Simulation summary

Experimentally, FeAl3 (C2/m) has a Young's modulus of 130 GPa.
Task: estimate the r2SCAN result for iron trialuminide [P4₂/mnm].
Answer: shear modulus 82 GPa and Young's modulus 201 GPa

Q: What does r²SCAN+rVV10 give for SnV₄O₁₂ [C2/c]?
A: The shear modulus is 50 GPa and the Young's modulus is 123 GPa.

Task: estimate the r2SCAN result for MgZnPtO4 [P4122].
Answer: shear modulus 66 GPa and Young's modulus 176 GPa

Task: estimate the PBEsol result for Sr₄PtCu₃ [Pmm2].
Answer: shear modulus 20 GPa and Young's modulus 50 GPa

Task: estimate the r²SCAN+rVV10 result for CaLa₂In₃ [P-3m1].
Answer: shear modulus 24 GPa and Young's modulus 62 GPa

Q: What does r2SCAN give for Ca₂ScNi₇P₃ [I-4m2]?
A: The shear modulus is 59 GPa and the Young's modulus is 155 GPa.

Task: estimate the r2SCAN result for Cu3ScSe3 [R-3].
Answer: shear modulus 33 GPa and Young's modulus 86 GPa

Task: estimate the r²SCAN+U result for NaCrF₄ [P2₁/c].
Answer: shear modulus 19 GPa and Young's modulus 51 GPa

Task: estimate the r2SCAN result for AcNiZn₂ [Cmcm].
Answer: shear modulus 29 GPa and Young's modulus 78 GPa

Q: What does r²SCAN+rVV10 give for defect chalcopyrite manganese thiogallate?
A: The shear modulus is 25 GPa and the Young's modulus is 63 GPa.

Task: estimate the r2SCAN result for V₂Ru₂Ge [R-3m].
Answer: shear modulus 131 GPa and Young's modulus 336 GPa

Task: estimate the r2SCAN result for SrCa₄(PO₄)₃F [P6₃].
Answer: shear modulus 49 GPa and Young's modulus 125 GPa

Task: estimate the r²SCAN+rVV10 result for BaMg2Bi2 [P-3m1].
Answer: shear modulus 25 GPa and Young's modulus 61 GPa

Task: estimate the r2SCAN result for Ba₃NiIr₂O₉ [P6₃/mmc].
Answer: shear modulus 42 GPa and Young's modulus 113 GPa

Q: What does r2SCAN give for Rb₂SeCl₆ [Fm-3m]?
A: The shear modulus is 9 GPa and the Young's modulus is 21 GPa.

Q: What does r2SCAN give for Ti5CuBi3 [P63/mcm]?
A: The shear modulus is 63 GPa and the Young's modulus is 158 GPa.

Task: estimate the r²SCAN+U result for DyCrO3 [Pnma].
Answer: shear modulus 107 GPa and Young's modulus 274 GPa

Q: What does r²SCAN+rVV10 give for Ta12WO33 [C2]?
A: The shear modulus is 80 GPa and the Young's modulus is 210 GPa.

Q: What does r2SCAN give for TiMoS₃ [P2₁/m]?
A: The shear modulus is 63 GPa and the Young's modulus is 156 GPa.

Task: estimate the r2SCAN result for Y₅HfN₄ [C2/m].
Answer: shear modulus 77 GPa and Young's modulus 189 GPa

Task: estimate the r²SCAN+U result for olivine FePO4 [Pnma].
Answer: shear modulus 53 GPa and Young's modulus 123 GPa

Task: estimate the r²SCAN+rVV10 result for Cd₃Te₂S [Imm2].
Answer: shear modulus 14 GPa and Young's modulus 39 GPa

Task: estimate the r²SCAN+rVV10 result for C36 MgNi2 [P63/mmc].
Answer: shear modulus 70 GPa and Young's modulus 180 GPa

Task: estimate the r2SCAN result for Pt₅ZnAs [P4/mmm].
Answer: shear modulus 73 GPa and Young's modulus 196 GPa

Q: What does r2SCAN give for CaSc₉ZrO₁₅(BO₃) [P6₃/m]?
A: The shear modulus is 78 GPa and the Young's modulus is 203 GPa.

Q: What does r2SCAN give for Sr₂Au₅Zn₅ [Cmmm]?
A: The shear modulus is 31 GPa and the Young's modulus is 83 GPa.

Task: estimate the r²SCAN+rVV10 result for InTaSe2 [P-6m2].
Answer: shear modulus 25 GPa and Young's modulus 64 GPa

Q: What does r²SCAN+rVV10 give for tin(II) tetrachloroaluminate [C2/c]?
A: The shear modulus is 5 GPa and the Young's modulus is 14 GPa.

Q: What does r²SCAN+rVV10 give for ZrSnO₄ [Cmmm]?
A: The shear modulus is 98 GPa and the Young's modulus is 254 GPa.

Q: What does r2SCAN give for MnRh₄ [I4/m]?
A: The shear modulus is 123 GPa and the Young's modulus is 314 GPa.

Task: estimate the r2SCAN result for NbAl₂ [Pnma].
Answer: shear modulus 96 GPa and Young's modulus 233 GPa

Q: What does r²SCAN+U give for Na₃Mn₂SbO₆ [C2/m]?
A: The shear modulus is 59 GPa and the Young's modulus is 148 GPa.